DFT results

SnSi5 (I-4m2) | r²SCAN | lowest optical phonon at the zone centre (negative if imaginary) 92.94 cm⁻¹ | mean lattice thermal conductivity at 300 K 47.27 W/(m K) | lattice thermal conductivity across the c axis at 300 K 54.96 W/(m K) | mean lattice thermal conductivity at 300 K with a single isotope of each element 51.79 W/(m K)
BaPdInSn (R3m) | AM05 | formation energy -0.59 eV/atom